First-principles data

Within LDA, MnRu<sub>3</sub>Al<sub>2</sub> in P4/mmm (remark: not the ground state; doubtful: it includes the strain energy of another functional's geometry) is found to have a ΔH<sub>f</sub> of -0.37 eV per atom.
Mn<sub>4</sub>CoPtNi<sub>4</sub> in P4/m was studied in LDA (remark: not the ground state), where its magnetic moment equals 1.02 μ_B/atom.
Within PBEsol, LaPd<sub>6</sub>Pb in P4/mmm is found to have a cell volume per atom of 17.2 Å³/atom.
Within r²SCAN+rVV10, Si<sub>2</sub>C<sub>3</sub> in Imm2 (at a pressure of 2 GPa) is found to have an a-axis lattice constant of 2.726 Å, a b-axis length of 2.731 Å, a c lattice constant of 27.21 Å, a density of 3.023 g/cc, a ⟨d<sub>NN</sub>⟩ of 1.776 Å and a min. C–1NN distance of 1.605 Å.
Within revTPSS, ordered GeTe<sub>0.5</sub>S<sub>1.5</sub> in C2 (+0.5% uniaxial strain parallel to [010]) is found to have an electron effective mass of 0.46 m0.
Within PET-OMat-S (machine-learned potential), HfNbMnFe in F-43m is found to have a lowest ω<sub>opt</sub>(Γ) (< 0 if imaginary) of 190.0 1/cm.
Within LDA, RbPbBi in P6<sub>3</sub>mc is found to have a ΔH<sub>f</sub> of -0.31 eV per atom.
Within LAK, Cs<sub>2</sub>ScI<sub>5</sub> in P4/mmm (-0.75% uniaxial strain parallel to [001]) (remark: doubtful) is found to have a direction-averaged hole mass m<sub>h</sub> (harmonic mean) of 0.895 m0.
ordered ZrS<sub>0.2</sub>Se<sub>0.8</sub>Te in P3m1 was studied in rev-vdW-DF2, where its ΔH<sub>f</sub> equals -1.16 eV per atom.
CoNi<sub>4</sub>Pd<sub>3</sub> in Cmmm was studied in EAM (force field), where its lowest ω<sub>opt</sub>(Γ) (< 0 if imaginary) equals 85.86 1/cm.
Within r²SCAN+D3(BJ), C6H6In2F2S4 in P-1 (at 1 GPa) is found to have an electron effective mass of 0.67 m0.
Mn<sub>2</sub>FePtCo<sub>2</sub> in P4mm was studied in MACE-MPA-0 (machine-learned potential), where its elastic modulus C<sub>44</sub> equals 123.5 GPa, its ν (Hill average) equals 0.332, its longitudinal wave speed c<sub>L</sub> in a polycrystal equals 5.154 km s⁻¹, its shear sound speed (polycrystalline) equals 2.584 km s⁻¹ and its Debye characteristic temperature from elastic data equals 368.3 K.